DFT results

When SnSSe (P2/m) (+3% uniaxial strain along [001], other dimensions held) is calculated with PBE+D3, the lowest optical-branch frequency at the BZ center (negative for an imaginary mode) is 63.81 cm^-1. When WMoO6 (P4cc) is calculated with LDA, the lowest optical-branch frequency at the BZ center (negative for an imaginary mode) is -103.8 cm^-1. When zincblende hafnium carbide (F-43m) (+2.4% uniaxial strain along [111]) is calculated with SevenNet-l3i5+D3(BJ) (machine-learned potential), the lowest optical-branch frequency at the BZ center (negative for an imaginary mode) is 475.9 cm^-1. When tin dioxide (P3221) (on the lattice of TiO2) is calculated with PBE, the lowest optical-branch frequency at the BZ center (negative for an imaginary mode) is 83.95 cm^-1.